DFT results

orthorhombic Na2GeBrCl3 [Amm2, orthorhombic] by r²SCAN (remark: doubtful: the cell and its end members may not have kept one structure) -> energy of mixing from Na2GeBr4 and Na2GeCl4 in the Cmmm structure -5.862 meV/atom
orthorhombic Na2GeBr2Cl2 [Cmmm, orthorhombic] by WC (remark: doubtful: it includes the strain energy of another functional's geometry) -> energy of mixing from Na2GeBr4 and Na2GeCl4 in the Cmmm structure -9.303 meV/atom